Crystal, Case, Method, Remark, Result
isolated Ir atom adsorbed on bare α-SiO2(0001) terminated by Si–O–Si siloxane bridges, -, rev-vdW-DF2, the same calculation in r2SCAN+rVV10 missed its lab check on metal adatoms, adsorption energy referenced to the isolated gas-phase atom (negative if bound) -1.141 eV
gaseous ZnEt2(NH3), name: amminediethylzinc, CCSD(T)//ωB97X-D3(BJ), not checked against measurements, ionization energy without geometry relaxation 8.02 eV; AIE 7.26 eV
single V adatom on clean MgO(100), -, rev-vdW-DF2, the same calculation in r2SCAN+rVV10 missed its lab check on barriers; assumes that the spin changes freely along the path; functionals disagree on its spin, adatom migration barrier for hopping in the most favourable direction 0.459 eV
(-111)-oriented monoclinic HfO2 after surface hydroxylation (2.3 × 10¹⁴ terminal and 2.3 × 10¹⁴ bridging OH groups/cm²), "N atom (in C9H16HfN2; bonded to 2 C and Hf, and to Hf of the surface; N-C 1.38 to 1.47 Å, N-Hf 2.30 Å, N-surface Hf 2.37 Å) of the adsorbed product of the step O-Hf(C5H5)(NMe2)2* + O → O-Hf(C5H5)(NMe2)(NMeCH2)* + OH (earlier: HfCp(NMe2)3 binds at O-H and loses NMe2 as HNMe2), coverage 0.76 × 10¹⁴ cm⁻²", r2SCAN on r2SCAN+rVV10 geometries, the product may have lower forms, "ground-state Bader charge of N -1.36 e; N Bader charge (core-hole state, incl. hole charge) -1.24 e; ΔN_Bader of the adsorbate (core-hole state minus ground state, overestimates charge transfer) 0.23"
"aqueous reaction SiF3-NHSi(NH2)3 + HF2⁻ (Si–N scission, SiN_x cluster model)", "associative attack at 1 molar etchant, with 3 more water molecules included explicitly", ωB97M-V/SMD//B3LYP-D4, this method missed its lab check, Gibbs energy of the third reaction intermediate (adduct) minus the summed Gibbs energies of the individual reactants at 25 °C -91.1 kJ mol⁻¹; free energy of the Si–N bond-breaking transition state TS4 relative to the isolated reactants at 25 °C -48.2 kJ mol⁻¹; ΔG of the product complex vs. separated reactants (25 °C) -82.7 kJ mol⁻¹
the reaction CH3OH* → CH3O* + H* on Rh(211) precovered with 1.7 (MeCp) per nm², 1.78 nm² cell, optB88-vdW//rev-vdW-DF2, the same calculation in rev-vdW-DF2 missed its lab check on clean surfaces' barriers; the layer has a lower arrangement that the search missed; any barrier to entering the layer is left out, TS energy vs. gas-phase reactant -0.23 eV
gas-phase insertion TS for SiBr4 + SiHCl → SiHBrClSiBr3, on the S = 0 spin surface, ωB97X-D3(BJ), -, unsigned imaginary frequency ν_i 203 1/cm; total Hirshfeld charge of the reactant 1 fragment 0.04 e
freestanding (100)-oriented cubic Fm-3m ZrO2 thin film with a thickness of 6 cation layers, H2O uptake: 1 per 26 Å² per face, r2SCAN+rVV10, "not checked against measurements; the film left that phase as it relaxed, and what it became depends on the search", "expansion (+) or contraction (−) of the 1–2 cation layer spacing relative to bulk (numbering starts at the outermost layer, both faces averaged) 3.5 %; expansion (+) or contraction (−) of the 2–3 cation layer spacing relative to bulk (numbering starts at the outermost layer, both faces averaged) 4.0 %; expansion (+) or contraction (−) of the 3–4 cation layer spacing relative to bulk (numbering starts at the outermost layer, both faces averaged) 3.9 %"